Formula  Symmetry  Case  Method  Result
monoclinic K4CuAlF8  C2/m  biaxial ε∥ = -2%, (001) plane  PBEsol  lattice parameter a 13.73 Å; lattice constant b 3.749 Å; lattice parameter c 8.705 Å; crystallographic density Dx 3.106 g/cc; mean NN distance 2.102 Å; shortest K nearest-neighbour distance 2.449 Å
HfZr2Nb2N5  I4mm  at 10 GPa  MS2  density of states N(E) averaged over approximately EF ± 0.2 eV 0.330 states/eV per atom
ScSr2VO6  P4/mmm  -  PBE  atomic volume 12.6 Å³ per atom
zinc-blende gallium bismuthide  F-43m  biaxial ε∥ = -2%, (110) plane  r2SCAN  computed E_gap 0.00 eV